crystal & space group & functional & result \\
\hline
Cu2 Na1 & Fd3̄m & DFT-PBEsol & Poisson's ratio (Voigt–Reuss–Hill average) 0.273; polycrystalline P-wave velocity 4.652 km/s; isotropic aggregate VS 2.601 km/s; Debye temperature ΘD from the average sound velocity 349.0 K \\
Mg1 O6 Sn2 Zn1 & R3 & DFT-PBEsol & bulk modulus 157 GPa \\